First-principles data

We ran PBE on Fe3Al3S4O4 (space group R3m) and found that its density of states within about 0.4 eV of the Fermi level is 0.440 states/eV per atom, its spin polarisation near the Fermi level is -15.03 % and its largest spin moment on one atom is 3.082 μB.

We ran rev-vdW-DF2 on Ge2SbGaTe5 (space group P3m1) (+2.4% biaxial strain parallel to (0001)) and found that its strain normal to the (0001) plane is -2.909 %.